{"formula": "amorphous HfO2 with 6.7 OH/nm²", "case": "reaction [C6H6N]* + ZrCl4 → Cl* + [C6H6N]ZrCl3 at a full inhibitor layer of aniline (bound by aniline + OH* → C6H6N* + H2O; 4.2 per nm²), less one molecule per cell,, 1.19 nm² supercell, gas pressure 10 Pa", "xc": "transition-state theory on ωB97M-V//r2SCAN+rVV10", "remark": "not checked against measurements; from a constrained structure, not a true saddle; one patch of a glass that a learned potential made; the constraint may raise the top; the products lie above the transition state; with estimated vibrations", "decadic logarithm of the rate coefficient in s⁻¹ for reaction out of the adsorbed state at 250 °C": -2.0}